Computed values

SiH₃Cl* → SiH₃* + Cl* on F-precovered, Si-terminated tetragonal MoSi₂(112) (16.9 F/nm²), 1.24 nm² surface supercell | r2SCAN+rVV10//rev-vdW-DF2 (remark: the same calculation in rev-vdW-DF2 missed its lab check on clean surfaces' barriers; the surface itself rearranges; the layer rearranges into a higher form than its reference, and a lower one may exist; the layer has a lower arrangement that the search missed; may include a further rebuilding of the surface) | reverse Ea relative to isolated adsorbed products: 1.69 eV
second intermediate in the aqueous cleavage of the Ge-Ge bond of Ge(GeH3)(OH)F-GeH3 (a cluster model of germanium) by OH⁻, 3 further explicit waters, etchant at 1 mol/L, associative path; at this point: with the bond broken and a new group on the center | B3LYP-D4/C-PCM | Ge–Ge_LG distance (LG: leaving group): 4.204 angstrom
amorphous In-Ga oxide (In:Ga = 1:5), O atom (neighbours Ga at 1.87 Å (which has 5 O), Ga at 1.94 Å (5 O), In at 2.08 Å (5 O)), defect-free, quenched sample 6, 1 eV broadening, energy scale calibrated to ZnO's measured peak | LAK with a full core hole on r2SCAN geometries (remark: not checked against measurements; a learned potential made the glass) | X-ray absorption cross-section σ at O K-edge peak 1 of 4: 0.79 Mb | absolute height of the 2nd of 4 peaks in the oxygen K-edge absorption spectrum: 0.74 Mb | O K-edge absorption cross section at the 3rd of 4 peaks: 0.69 Mb | oxygen K-edge X-ray absorption cross section at peak 4 of 4: 0.70 Mb
diamond cubic Si (Fd-3m), Ge on Si's site next to interstitial Cu, charge 0, spin 1/2, about C2v symmetry, nucleus: Si with 4 Si at 2.35 Å, 4.77 Å from the atom with the most spin, mean of 2 alike | hybrid DFT (HSE06) (remark: probably depends on the cell's size) | ∫(ρ↑ − ρ↓) dV over the atom's Voronoi cell: 0.028 electrons | s contribution to the site's PAW-sphere spin magnetisation: 0.008 electrons | p contribution to the site's PAW-sphere spin magnetisation: 0.007 electrons
clean (110)-oriented GaAs surface, surface As atom (bonded to 3 Ga, and to F of the adsorbate; 0.4 Å below the adsorbate-free surface's top heavy atom) beside reacted XeF2 (split into Xe (with no bond to the surface), F (on Ga) and F (on As)), areal coverage of 0.74 per square nanometer | r2SCAN ΔSCF on r2SCAN+rVV10 geometries (remark: its lab check passed, but had no case like this; its calibration, in a metal, may not carry over; other products may be lower) | binding energy Eb of the arsenic 3d5/2 level with respect to the vacuum level of the surface without adsorbates (calibrated to one measured line): 47.03 eV
NbSi₂ (P6₂22), V_Nb–C complex, nearest neighbors of C: 4 Si | DFT (r2SCAN) | smallest ħω of the three localized C modes in a rigid host lattice: 53 meV | C vibrational energy ħω (middle of three modes, frozen host lattice): 60 meV | highest C vibrational frequency ħω in the rigid-lattice approximation: 70 meV
hydroxylated hexagonal La₂O₃(0001) (10.0 OH/nm²), surface O atom (bonded to 3 La, and to Zr of the adsorbate; 0.9 Å below the adsorbate-free surface's top heavy atom) beside the adsorbed product of the step O-H* + ZrCl4 → O-ZrCl3* + HCl, areal coverage of 0.83 per square nanometer | r2SCAN ΔSCF on r2SCAN+rVV10 geometries (remark: its lab check passed, but had no case like this; one of several forms of this termination; the surface is metastable, as it has a lower form; the product may have lower forms; a little less sure, as it converged slowly) | binding energy Eb of the oxygen 1s level with respect to the vacuum level of the surface without adsorbates (calibrated to one measured line): 533.16 eV
alpha-quartz SiO2 (P3221), Al on Si's site next to interstitial Na, charge +1, spin 1/2, about C1 symmetry | PBEsol on HSE06 geometries (remark: HSE06, which gave the structure, may spread the hole too far) | summed spin population Σρ(Al): -0.01 electrons | summed spin population Σρ(Na): 0.00 electrons | summed spin population Σρ(O): 1.02 electrons | summed spin population Σρ(Si): -0.01 electrons
gaseous Ni(MeCp)(OH), name: hydroxo(methylcyclopentadienyl)nickel | binary-encounter-Bethe (BEB) theory on G0W0 levels//ωB97X-D3(BJ) (remark: not checked against measurements) | electron-impact ionisation rate coefficient for Maxwellian electrons at kT = 2 eV: 6e-16 m³/s | electron-impact ionisation rate coefficient for Maxwellian electrons at kT = 3 eV: 4.3e-15 m³/s | electron-impact ionisation rate coefficient for Maxwellian electrons at kT = 5 eV: 2.6e-14 m³/s | electron-impact ionisation rate coefficient for Maxwellian electrons at kT = 10 eV: 1.3e-13 m³/s
bixbyite In₂O₃ (Ia3̄), N_O–Ga_In center, charge 0, spin 1/2, on the In site with 6 O at a mean 2.19 Å, about C1 symmetry, nucleus: O with 3 In at 2.10 to 2.20 Å and 1 Ga at 2.25 Å, 2.69 Å from the atom with the most spin | hybrid DFT (HSE06) | ¹⁷O HFC principal value Aii (lowest in magnitude): -11.4 MHz | oxygen-17 hyperfine interaction tensor eigenvalue with the middle absolute value: -12.2 MHz | ¹⁷O HFC principal value Aii (greatest in magnitude): -49.6 MHz | core-polarization contribution to the ¹⁷O isotropic hyperfine coupling constant: 10.3 MHz
Si vacancy containing added H near the interface of Si₂N₂O with the (001) face of Si, in the silicon, 3.5 Å away from interface 1 | DFT (r2SCAN) (remark: one site in one model; a broken-symmetry spin state; not checked against measurements) | energy gain on capture of a free H atom (positive if bound) without change of the charge state +1: 3.29 eV | energy gain on capture of a free H atom (positive if bound) without change of the charge state 0: 3.28 eV | E_bind (isolated H atom reference, EF = E_VBM(Si), > 0 if bound): 3.28 eV | binding energy relative to an isolated H atom with the Fermi level at Si midgap (positive = bound): 3.28 eV
the reaction Ir(Me-amd)(CO)2* → Ir(CH3NC(CH3)NCH2)(CO)2* + H* on Ir(111) precovered with 23.6 B per nm², 1.61 nm² cell, Me-amd: N,N'-dimethylacetamidinate | RPBE//rev-vdW-DF2 (remark: the surface itself rearranges; the layer rearranges into a higher form than its reference, and a lower one may exist; the search may have missed a lower arrangement of the layer; the barrier may be too low, as DFT didn't follow the whole path; the clean surface's cell may differ in width) | transition-state destabilization relative to the clean surface, both energies referenced to the gas (positive = less stable): 0.15 eV
zircon (ZrSiO₄), Y_Zr–N_O center, charge 0, spin 1, about Cs symmetry, nucleus: Y with 7 O at 2.20 to 2.38 Å and 1 N at 2.69 Å, part of the defect, 2.69 Å from the atom with the most spin | r2SCAN on HSE06 geometries | ∫(ρ↑ − ρ↓) dV over the atom's Voronoi cell: 0.012 electrons
θ-Al2O3 (C2/m), vacancy of O next to interstitial H, charge +1, at a 3-fold site of O, Cs symmetry, local vibrational mode: the only one, mainly a stretch of Al-H | DFT (r2SCAN) (remark: the H fills the vacancy) | change in harmonic wavenumber upon deuteration at the defect's H site: -432.3 1/cm | harmonic isotopic frequency ratio ω_H/ωD (D substituted for the H atom of the defect): 1.390
ferroelectric orthorhombic HfO₂, Mg_Hf–C_O center, C1-symmetric defect at the 3-fold O site, q = -1 | PBEsol at r2SCAN's lattice | d(C–O) at the defect: 1.407 angstrom
amorphous InGaZnO_x (In/Ga/Zn molar ratio 1/1/2), O atom (bonded to 3 In at 2.05 to 2.07 Å), defect-free, melt-quenched sample 7 | r2SCAN with semicore states (remark: such values missed their lab check; a learned potential made the glass) | nuclear quadrupole coupling constant C_Q of ¹⁷O: 4.91 MHz
zero-bias junction of FE Hf₀.₅Zr₀.₅O₂(001) (Pca2_1) with O-terminated RuO₂(100) on both sides, 8 cation planes thick, ordered alloy, rutile RuO2 strained to fit the film, abrupt single-domain model, polarization counted from cubic fluorite, with 1/2 O removed and 1/2 N added for each outermost cation at its top interface, polarized away from the top interface | r2SCAN+rVV10 (remark: the same calculation in HSE06 missed its lab check; an electrode reconstructed; sensitive to spin) | electron Schottky barrier height with polarization pointing away from the interface: 2.94 eV | electron barrier height for polarization directed toward the interface: 1.95 eV | hole barrier height for polarization directed away from the interface: 1.65 eV | hole Schottky barrier height with polarization pointing toward the interface: 2.64 eV
zinc-blende GaP (F-43m), Pt on Ga's site, net spin 1 μB at charge -2 and 0 μB at charge -3 | DFT (r2SCAN) (remark: such values missed their lab check) | energy released on relaxing charge state -2 from the equilibrium geometry of charge state -3 to its own: 0.17 eV | Huang–Rhys factor on the q = -2 potential energy surface, starting from the q = -3 structure: 9.9 | ħΩ (charge -2, -2/-3 configuration coordinate): 15 meV | energy released on relaxing charge state -3 from the equilibrium geometry of charge state -2 to its own: 0.15 eV | Huang–Rhys factor on the q = -3 potential energy surface, starting from the q = -2 structure: 9.4 | ħΩ (charge -3, -2/-3 configuration coordinate): 14 meV
SnO₂ in non-crystalline form, reaction Sn-O + HCl → Sn-Cl + H-O of one molecule with one Sn-O bond, scission of a representative 2.07 Å bond, with 5 O around the attacked tin and 3 Sn around the leaving oxygen, whose other bonds lie 113° and 128° from it | r2SCAN+rVV10 (remark: this method missed its lab check on reaction energies; a learned potential made the glass; other bonds change too; the search is unsure in glasses with a metal; the molecule falls apart with no barrier; the attacked bond doesn't fully break; includes a lasting rearrangement of the glass) | reaction free energy (25 °C, 1 bar of each gas): 3.04 eV | reaction free energy (400 °C, 1 bar of each gas): 3.67 eV | reaction free energy (900 °C, 1 bar of each gas): 4.50 eV
wurtzite GaN (P6₃mc), O_N–Li_Ga center, charge 0, spin 1/2, about Cs symmetry, nucleus: N with 4 Ga at 1.95 to 1.96 Å, 2.99 Å from the atom with the most spin, mean of 2 alike | PBEsol on HSE06 geometries | a_iso(¹⁴N): 2.74 MHz | ¹⁴N anisotropic hyperfine constant b (A∥ = a + 2b): 2.68 MHz | ¹⁴N nuclear quadrupole coupling constant: 0.27 MHz | ∫(ρ↑ − ρ↓) dV over the atom's Voronoi cell: 0.050 electrons
Ni at the Σ3 (112) symmetric tilt boundary with a [11̄0] tilt axis in fcc rhodium, solute in place of Rh, solute density per area 1.41 nm⁻² | PBEsol + Landauer transport (remark: the same calculation in r2SCAN missed its lab check on pure metals' clean boundaries; what a magnetic solute adds depends strongly on the functional; the functionals differ on the solute's moment; may not be converged; its magnetic state is unsure) | excess specific resistance relative to the clean boundary: 0.008 fΩ m² | RA: 0.394 fΩ m² | average reflection probability R: 47.5 % | ballistic Landauer conductance per unit area: 1.205 ×10¹⁵ S/m²
rutile TiO2 with 3 B for Ti and 1 interstitial B in 12 formula units, lowest arrangement found, stress-free, space group P1, the ideal rutile cell's axes a ≤ b, single domain at 0 K and fixed strain | r2SCAN+rVV10 with PBEsol's Born charges and ε∞ (remark: this method missed its lab check; the rutile cell is partly reconstructed; the rutile cell can't hold a distortion that may lower it; the cell is polar, so this may be a frozen ferroelectric's response; undoped rutile TiO2 comes out much too soft) | effective k value along a over ±1 MV/cm: 51.3 | a-axis polarisation induced by a field of 1 MV/cm in the less polarisable sense: 4.21 μC cm⁻² | ESD at 1 MV/cm along a (stiffer bias polarity): 2.07 J/cm³ | field-induced polarization along a at 1 MV/cm (softer sense): 4.70 μC cm⁻² | a-axis stored energy density U at 1 MV/cm for the softer polarity: 2.40 J/cm³
diffusion of the pair of substitutional S and a vacancy on Si sites along the (103)[010] symmetric tilt grain boundary in C11b WSi2 | DFT (r2SCAN) (remark: not checked against measurements) | defect segregation energy with respect to bulk WSi₂ (negative = bound): -1.23 eV
aqueous [Ce(C2H4NO2)3(H2O)3], tricapped trigonal prismatic, doublet, ligand bound by 3 amine N and 3 carboxyl O; ligand, in any protonation state: glycinate | B3LYP-D4/C-PCM with no outer waters | max. harmonic vib. freq.: 3844 1/cm
unfunctionalized TiC(100), ordered monolayer of the thiol C4H10S (R-SH → RS* + ½ H2, R = butyl), 4.29 molecules per square nanometre, with 2 in the computational cell | BEEF-vdW on rev-vdW-DF2 geometries (remark: this kind of calculation missed its lab check; such changes were mostly too negative) | ΔWF upon coating: -1.88 eV
clean (110)-oriented InP surface, F atom (in F3S, which has no bond to the surface; bonded to S; F-S 1.58 Å; one of 2 alike) of reacted SF6 (split into F3S (with no bond to the surface), 2 × F (on In) and F (on P)), areal coverage of 0.68 per square nanometer | r2SCAN on r2SCAN+rVV10 geometries (remark: other products may be lower; less sure, as electrons probably drifted into a level that the hole pulls down) | final-state partial charge on F from Bader analysis, including the charge of the core hole: 0.04 e | ΔN_Bader of the adsorbate (core-hole state minus ground state, overestimates charge transfer): 0.31
Ga-Zn-O in the amorphous phase (Ga:Zn at. ratio 1:5), Zn atom (neighbours O at 1.93, 2.08 and 2.09 Å; H at 1.63 and 2.19 Å; nearest metal Zn at 2.72 Å; 1.63 Å from the defect) at an O vacancy holding two H (charge 0; as two H on metals; the missing O was bonded to 4 Zn; nearest metals Zn at 2.0 Å, Zn at 2.1 Å, Zn at 2.4 Å, Zn at 2.8 Å and Zn at 2.9 Å) | LAK on r2SCAN geometries (remark: such values missed their lab check; a learned potential made the glass; includes a lasting rearrangement of the glass) | ⁶⁷Zn quadrupolar coupling constant C_Q: -22.4 MHz | EFG tensor asymmetry: 0.77
reaction MoH2Cp2* → MoH2(cyclo[CCHCHCHCH])(Cp)* + H* on Mo(321) precovered with 10.8 NH per nm², 1.67 nm² surface supercell | r2SCAN+rVV10//rev-vdW-DF2 (remark: the same calculation in rev-vdW-DF2 missed its lab check on clean surfaces' barriers; it binds differently on the clean surface) | transition-state destabilization relative to the clean surface, both energies referenced to the gas (positive = less stable): 4.70 eV
OH-terminated amorphous InGaZnO₄ (6.9 OH nm⁻²), band of the antisymmetric W-F stretch of F bonded to W (mixed with the W-O stretch of OH bonded to Ga and W; the lower in wavenumber of 2 such; one mode per cell) at the reacting site before the step O-WF5* + H2O → O-WF4(OH)* + HF (earlier: WF6 binds at O-H and loses F as HF), 1.2 nm² supercell | rev-vdW-DF2 (remark: such values missed their lab check in r2SCAN+rVV10; one small patch, and a learned potential made the glass; less sure, as it couples to atoms that were held) | harmonic vibrational frequency: 519 1/cm
single free layer of graphene, one impact of a neutral 25 eV F atom, 0° off-normal, 0 K slab, initial line of flight 1.10 and 1.11 Å from two C atoms of the top layer, depth z positive into the slab from the outermost host atom | r2SCAN molecular dynamics (remark: one trajectory, not a mean) | kinetic energy of the target slab 145.5 fs into the simulation: 11.08 eV
In-Ga-O in the amorphous phase (In:Ga at. ratio 1:2), Ga atom (with a share of the trapped electrons; neighbours O at 1.82, 1.96 and 2.01 Å; nearest metal In at 2.64 Å; 1.63 Å from the defect) at an O vacancy (charge 0; the missing O was bonded to 2 In and 1 Ga; nearest metals Ga at 1.6 Å, In at 1.7 Å, In at 2.7 Å, In at 2.9 Å and Ga at 3.4 Å) | DFT (r2SCAN) (remark: such values missed their lab check; a learned potential made the glass) | ⁷¹Ga C_Q: -28.9 MHz | EFG tensor asymmetry: 0.65
cubic Y2O3 (Ia-3), F on O's site next to F on O's site, charge -1, spin 1/2, about C1 symmetry, nucleus: F with 4 Y at 2.34 to 2.49 Å and 1 F at 2.49 Å, part of the defect, 2.34 Å from the atom with the most spin | hybrid DFT (HSE06) | ∫(ρ↑ − ρ↓) dV over the atom's Voronoi cell: 0.002 electrons | p contribution to the site's PAW-sphere spin magnetisation: 0.001 electrons